DFT results

We ran r²SCAN on HSE06 geometries on an O vacancy defect (v_O) in HfZrO4 (space group Pc, monoclinic) (polar orthorhombic phase, Hf and Zr in alternate (001) planes, charge -1, spin 1/2, on the O site with 2 Hf and 2 Zr at a mean 2.19 Å, about C1 symmetry, nucleus: O with 2 Hf at 2.04 to 2.12 Å and 1 Zr at 2.15 Å, 4.39 Å from the atom with the most spin) (remark: in a test radical the isotropic part was over 25% off the all-electron value) and found that its a_iso(¹⁷O) is -8.74 MHz and its anisotropic part b of the ¹⁷O hyperfine interaction (A∥ = a_iso + 2b) is -2.18 MHz.
When gaseous SnClI⁻ (doublet, anion of: chloroiodotin) is calculated with ωB97X-D3(BJ), the ZPVE is 0.033 eV.
When Ge-H bond cleavage in GeH(SiH3)F-H (SiGe cluster model) by aqueous HF (3 further explicit waters, etchant at 1 mol/L, an alternative to the lowest path found, direct path with no adduct) is calculated with ωB97M-V/SMD//B3LYP-D4 (remark: this method missed its lab check; ωB97M-V's barriers for Ge and SiGe are far above those from measured etch rates), the free energy of activation ΔG_act (25 °C, max. rise from reactants or any prior minimum) is 126.3 kJ/mol.
When wurtzite-structure GaN alloyed with Sc at 41.7% cation-site occupancy, Sc atoms filling entire columns along c (stress-free, Ga28Sc20N48 cell, uniform polarization reversal through the layered hexagonal structure) is calculated with LDA, the P_s along c (ΔP/2) is 112.0 μC/cm2.
When an inhibitor layer of 1-octanethiol (bound by OctSH + NH2* → C8H17S* + NH3) on amorphous Si3N4 with 4.3 NH2 and 4.3 NH per nm² (1.16 nm² cell) is calculated with r²SCAN+rVV10 (remark: this method missed its lab check on layers' densities and losses; one patch of a glass that a learned potential made; the slab has a lower form; this layer may not form), the saturation packing density, limited by available sites or by a loss of over 0.6 eV in energy gain relative to the first molecule is 3.4 molecules per nm².
When an Ir substitutional on Ga (Ir_Ga) in wurtzite GaN (net spin 2 μB at charge 0 and 3 μB at charge -1) is calculated with HSE06, the mass-weighted atomic displacement between the relaxed 0 and -1 charge states is 2.50 amu^½ Å and the maximum atomic displacement between charge states 0 and -1 is 0.23 Å.
When the reaction HF(g) → HF(surface, split or whole) on initially bare α-MoO3(010), after adsorbing 5.4 HF per nm² (1.29 nm² cell) is calculated with rev-vdW-DF2//r²SCAN+rVV10 (remark: not checked against measurements; a rebuilt layer, which a real surface needn't reach; the slab may be too thin), the average reaction energy from zero to this coverage is -0.44 eV and the average reaction energy from 3.1 per nm² to this coverage is -0.54 eV.
We ran RPBE on r²SCAN+rVV10 geometries on tetragonal (P4mm) BaTiO3(001) sandwiched between SrO-terminated SrRuO3(001) electrodes under short-circuit conditions (17 cation planes thick, ending in TiO2, cubic perovskite SrRuO3 strained to fit the film, abrupt single-domain model, with Hf in place of all the outermost cations at its top interface) (remark: not checked against measurements; a band edge may be pinned at the Fermi level; such voltages were far off in lab checks, mostly with the wrong sign) and found that its built-in potential difference at zero D field (electron SBH, top minus bottom) is -0.07 V.
We ran r²SCAN+rVV10 on monolayer In2Se3 with the α-In2Se3-type structure (at +4% biaxial strain, uniform polarization reversal at fixed lattice, starting with the fourfold metal below and sixfold above, s is the path length over all atoms) (remark: not checked against measurements) and found that its energy relative to the start at s = 2.16 Å is 102.9 meV per 5-atom cell and its energy relative to the start at s = 2.46 Å is 102.8 meV per 5-atom cell.
We ran r²SCAN+rVV10//PBE0-D3(BJ) on the gas-phase reaction SiCl3N(C(CH3)(NCH3))(CH3) → SiCl3NHCH3 + CH3NCCH2 (remark: not checked against measurements) and found that its molar reaction enthalpy at 298 K is 158.2 kJ/mol.
We ran PBEsol on the band of the symmetric N-H stretch of NH2 bonded to Hf and Si (one mode per cell) at the reacting site after the step N-H* + HfCl4 → N-HfCl3* + HCl on dimerized Si(100)-(2×1) slab with one Si–NH2 and one Si–H bond per dimer (all Si–NH2 on the same side of the row) (1.2 nm² cell) (remark: not checked against measurements; the product may have lower forms; rough, from few k-points) and found that its IR intensity per cell summed over both in-plane directions is 34 km/mol.
When an O atom (bonded to 2 In, 1 Ga and 1 Zn; 2.72 Å from the defect) at an O vacancy (charge +2; the missing O was bonded to 2 In and 2 Zn; nearest metals In at 2.2 Å, In at 2.4 Å, Zn at 2.7 Å, Zn at 2.9 Å and Zn at 3.1 Å) in a-InGaZnO4 cooled at a rate of 270 × 10¹² K/s is calculated with LAK on r²SCAN geometries (remark: such values missed their lab check; a learned potential made the glass), the ¹⁷O quadrupolar coupling constant C_Q is -2.65 MHz.
We ran r²SCAN+rVV10//rev-vdW-DF2 on CH3O* → HCHO* + H* on C49 TiSi2(021) (Si-terminated, a < c < b setting) (remark: not checked against measurements; the surface itself rearranges) and found that its reaction energy at infinite separation of the adsorbed species is 0.37 eV.
We ran RPBE ΔSCF on r²SCAN+rVV10 geometries on an O atom (in C5H7CuO2; bonded to C and Cu) of the adsorbed product of the step Cu(acac)2 → Cu(acac)* + acac* on clean Ru(0001) surface (coverage 0.99 per nm²) (remark: its lab check passed, but had no case like this; the product may have lower forms) and found that its BE(O 1s) relative to the Fermi edge with single-line experimental calibration is 531.10 eV.
When hydrogen at an interstitial site near the junction of monoclinic-phase HfO2(001) and amorphous SiO2 (3.4 Å into the amorphous SiO2 from interface 2, bonded to 1 O at charge +1, bonded to 1 Si at charge -1, Fermi level at the VBM of monoclinic HfO2, against H2 molecules) is calculated with HISS (remark: one site in one model; its depth differs with its charge; not checked against measurements), the formation energy of the defect with charge q = +1 is -3.73 eV.
We ran HSE06 on r²SCAN geometries on an O atom (neighbours In at 2.04 Å (which has 4 O), In at 2.12 Å (5 O), In at 2.22 Å (6 O); 2.57 Å from the defect) at an O vacancy (charge +1; the missing O was bonded to 3 In and 1 Ga; nearest metals Ga at 1.9 Å, In at 2.1 Å, In at 2.4 Å, In at 2.5 Å and In at 3.7 Å) in amorphous In-Ga oxide (In:Ga = 3:1) (remark: a learned potential made the glass; this form is never the stable one in HSE06) and found that its atomic s spin population ρ_s in the PAW sphere is 0.007 electrons and its p-projected spin density integrated over the atomic PAW sphere is 0.063 electrons.
When the gas-phase dissociation BHEt2 → BEt2 + H is calculated with r²SCAN-D4//ωB97X-D3(BJ) (remark: not checked against measurements), the energy required to break the bond at T = 0 K is 4.19 eV.
When the gas-phase reaction BMe3 + H2O → BMe2(OH) + CH4 is calculated with r²SCAN-D4//PBE0-D3(BJ), the enthalpy change of the reaction at 298 K is -137.4 kJ/mol.
We ran RPBE//rev-vdW-DF2 on decomposition of surface-bound Cu(cyclo-CH2CH2CHCHCH2CHCHCH) to adsorbed Cu and adsorbed cyclo-CH2CH2CHCHCH2CHCHCH on copper (111) (remark: DFT didn't follow the whole path) and found that its activation energy from the adsorbed reactant is 1.41 eV.
When the reaction CH3CCHCCH* + O* → CH2CCHCCH* + OH* on the Mo(321) surface is calculated with harmonic transition-state theory on rev-vdW-DF2 (remark: this method missed its lab check on barriers), the log10 of the forward rate constant in s⁻¹ at 200 °C, per site at unit coverages is -3.5, the log10 of the forward rate constant in s⁻¹ at 300 °C, per site at unit coverages is -0.7, the log10 of the forward rate constant in s⁻¹ at 400 °C, per site at unit coverages is 1.2 and the log10 of the backward rate constant in site⁻¹ s⁻¹ at 300 °C and unit coverages is 4.1.
We ran ωB97M-V//ωB97X-D3(BJ) on gaseous WHCl⁺ (cation of: chlorohydridotungsten) and found that its GS spin multiplicity is 4.
We ran r²SCAN on an O atom (bonded to 3 In; 2.68 Å from the defect) at an O vacancy holding two H (charge 0; as two H on metals; the missing O was bonded to 4 In; nearest metals In at 2.1 Å, In at 2.2 Å, In at 2.3 Å, In at 2.3 Å and In at 3.4 Å) in amorphous oxide with a metal composition of In:Ga:Zn = 10:1:1 (remark: not checked against measurements; a learned potential made the glass; with the core hole its sign may differ) and found that its initial-state O 1s binding energy relative to the average for oxygen in the defect-free film is -0.71 eV and its defect-induced initial-state shift in the O 1s binding energy of the same atom is 0.01 eV.
When a F substitutional on O (F_O) in α-Al2O3 (space group R-3c, rhombohedral) (charge -1, atom: F with 2 Al at 1.73 to 1.91 Å and 2 O at 2.23 to 2.26 Å, part of the defect) is calculated with HSE06 ΔSCF on r²SCAN geometries (remark: such values missed their lab check, which had only other elements), the F 1s core-level shift with respect to F_O in the +1 charge state is -3.38 eV.
When the reaction [C6H5S]* + Hf(NMe2)4 → NMe2* + [C6H5S]Hf(NMe2)3 (Hf(NMe2)4 = tetrakis(dimethylamido)hafnium) at a full inhibitor layer of benzenethiol (bound by PhSH + OH* → C6H5S* + H2O; 4.2 per nm²) on a-HfO2 with a surface OH coverage of 6.7 per nm² (1.19 nm² cell) is calculated with HSE06-D3(BJ)//r²SCAN+rVV10 (remark: not checked against measurements; from a constrained structure, not a true saddle; one patch of a glass that a learned potential made), the ΔE_TS (vs. separated reactants) is 1.59 eV and the activation barrier from the adsorbed state is 2.41 eV.
When SiHN(CH3)2 on Si-terminated RhSi(011) (MnP prototype, axes b < a < c) is calculated with r²SCAN+rVV10//rev-vdW-DF2 (remark: the same calculation in rev-vdW-DF2 missed its lab check), the formation energy referenced to gas-phase CH4, NH3, SiH4 and H2 is -0.30 eV.
When an O vacancy in amorphous In-Ga oxide (In:Ga = 1:1) (mean over samples) is calculated with HSE06 (relaxed in HSE06) + transition-state theory with r²SCAN prefactors (remark: a learned potential made the glass; not checked against measurements), the log10 D_eff [cm²/s] (T = 100 °C, E_F = CBM, trapping at q = 0) is -20.2, the log10 D_eff [cm²/s] (T = 200 °C, E_F = CBM, trapping at q = 0) is -16.2, the log10 D_eff [cm²/s] (T = 300 °C, E_F = CBM, trapping at q = 0) is -13.7 and the log10 D_eff [cm²/s] (T = 400 °C, E_F = CBM, trapping at q = 0) is -11.9.
We ran RPBE//rev-vdW-DF2 on CoCl2 adspecies on the Si termination of CoSi2(111) (remark: the same calculation in rev-vdW-DF2 missed its lab check) and found that its energy of adsorption (negative = exothermic) is -2.37 eV and its energy of formation from Co(s), HCl(g) and H2(g) is -1.44 eV.
We ran harmonic transition-state theory on RPBE//rev-vdW-DF2 on the reaction N2H4* → 2 NH2* on Ir(111) precovered with 7.8 NH per nm² (1.03 nm² cell) (remark: the barrier may be too high, as the path starts above the reactants' lowest state; the layer rearranges into a higher form than its reference, and a lower one may exist; any barrier to entering the layer is left out) and found that its log10 γ (reaction probability per gas-phase collision with the surface, no blocking by the layer, 300 °C) is -13.6.
We ran PBEsol on rutile-phase TiO2 containing 2 Ga in place of Ti and 1 vacant O site per 8 formula units (lowest arrangement found, stress-free, space group P1, the ideal rutile cell's axes a ≤ b) (remark: not checked against measurements; functionals disagree on whether it's polar; undoped rutile TiO2 comes out much too soft; includes local shifts around the defects) and found that its site-averaged Ti polar displacement δ_a is 0.074 Å, its average polar displacement of Ti along b is 0.049 Å and its avg. Ti polar shift ∥ c is 0.074 Å.
We ran DD-r²SCAN on a Cr substitutional on Ti (Cr_Ti) in anatase TiO2 (in its lowest form at each charge) (remark: the supercell may bias an open shell's anisotropy; not checked against measurements) and found that its lowest principal value of the force dipole tensor at defect charge q = 0 (positive when it dilates the crystal) is -5.2 eV, its middle principal value of the elastic dipole tensor P_ij at q = 0 (positive = expands the crystal) is -3.2 eV and its P_1 in the 0 charge state (elastic dipole principal values ordered P_1 ≥ P_2 ≥ P_3, positive for dilatation of the crystal) is 0.7 eV.
When nitrogen substituting for silicon at a double Shockley-type stacking fault on (0001), (6,2) in Zhdanov notation, in SiC (space group P6_3mc, hexagonal) (4H polytype, Zhdanov numbers counted towards the Si face, charge +1, relative to its cubic site in the bulk on the polar fault's lower-energy side) is calculated with r²SCAN (VASP) (remark: not checked against measurements; uncertain by about 0.01 eV from the potential step across the fault), the E_site (cubic stacking, 0.9 Å from the fault midplane toward the anion face) is 0.109 eV, the site energy ΔE in a cubic stacking environment, 1.6 Å from the centre of the planar defect towards the cation-terminated face is 0.175 eV, the E_site (cubic stacking, 3.5 Å from the fault midplane toward the anion face) is 0.051 eV, the site energy ΔE in a cubic stacking environment, 4.1 Å from the centre of the planar defect towards the cation-terminated face is 0.253 eV and the relative energy of the site in a hexagonally stacked layer 13.5 Å from the fault centre towards the anion-terminated face is 0.065 eV.
We ran harmonic transition-state theory on rev-vdW-DF2 on the reaction of adsorbed TiCl4 with adsorbed AlCl3 to give adsorbed AlCl4 and adsorbed TiCl3 on Al-terminated γ-TiAl(110) (remark: this method missed its lab check on barriers; close to its periodic image, so may depend on the cell's size) and found that its log10 of the forward rate constant in s⁻¹ at 200 °C, per site at unit coverages is 2.7, its log10 of the forward rate constant in s⁻¹ at 300 °C, per site at unit coverages is 4.4, its log10 of the forward rate constant in s⁻¹ at 400 °C, per site at unit coverages is 5.6 and its log10 of the backward rate constant in site⁻¹ s⁻¹ at 300 °C and unit coverages is 10.2.